DFT (LDA) predicts that a substitutional phosphorus impurity at the tellurium site in trigonal TaMoSe3Te in P3m1 (1 in 4) (remark: doubtful: it includes the strain energy of another functional's geometry) has a substitutional energy of 0.2 eV.
DFT-r2SCAN gives a substitutional aluminum impurity at the silicon site (site 1 of 2) in trigonal TiSiC2 in P3m1 (1 in 8) a substitutional energy of 1.4 eV.
DFT-PBEsol gives a substitutional selenium impurity at the nitrogen site (next to 6 Al) in cubic ordered Al0.75Ga0.25N in Pm-3m (1 in 16) a substitutional energy of 7.1 eV.
AM05 predicts that Li substituting for Ag (next to 4 Br and 2 Cl) in Ag4Br3Cl in Pm-3m (1 in 16) (remark: doubtful: it includes the strain energy of another functional's geometry) has a substitutional energy of -2.7 eV.
SevenNet-l3i5 (machine-learned potential) predicts that N substituting for O (next to 1 Zr) in Pb2ZrTiO6 in Pm (1 in 18) has a substitutional energy of 4.5 eV.
DFT-r2SCAN predicts that a substitutional indium impurity at the beryllium site in tetragonal BeTeO4 in I-4 (1 in 5) has a substitutional energy of 3.7 eV.
DFT-r2SCAN gives a substitutional indium impurity at the mercury site (next to 4 Te) in rhombohedral Cd2Hg2SeTe3 in R3m (1 in 8) a substitutional energy of -0.3 eV.
PET-OMAD-S (machine-learned potential) gives P substituting for C (next to 4 V and 2 Zr) in ZrVC2 in P4/mmm (1 in 16) a substitutional energy of 0.0 eV.
SevenNet-l3i5 (machine-learned potential) gives a substitutional bromine impurity at the iodine site in cubic double perovskite Ba2AgO6I (1 in 4) a substitutional energy of 3.6 eV.
DFT (LDA) predicts that a substitutional carbon impurity at the nitrogen site in hexagonal ordered W0.5Mo0.5N in P63/mmc (1 in 16) (remark: doubtful: it includes the strain energy of another functional's geometry) has a substitutional energy of 0.8 eV.
SevenNet-0 (machine-learned potential) predicts that a substitutional zinc impurity at the indium site in trigonal Au3AgIn in P3m1 (1 in 6) has a substitutional energy of 0.3 eV.
SevenNet-l3i5 (machine-learned potential) gives a substitutional arsenic impurity at the silicon site (10-fold site) in rhombohedral CoNiSi4 in R-3m (1 in 16) a substitutional energy of 0.5 eV.
DFT-r2SCAN predicts that a substitutional lead impurity at the indium site in wurtzite indium phosphide (1 in 18) (remark: doubtful) has a substitutional energy of 1.6 eV.
PET-OMat-S (machine-learned potential) predicts that a substitutional vanadium impurity at the titanium site in trigonal HfTi2N3 in P-3m1 (1 in 8) has a substitutional energy of 1.6 eV.
DFT-PBEsol predicts that a substitutional chlorine impurity at the oxygen site (site 1 of 4) in orthorhombic W2ReO9 in Cmmm (1 in 18) has a substitutional energy of 1.4 eV.
PBE+D3(BJ) gives a substitutional tantalum impurity at the zirconium site in rhombohedral ZrMoS4 in R3m (1 in 4) a substitutional energy of 0.8 eV.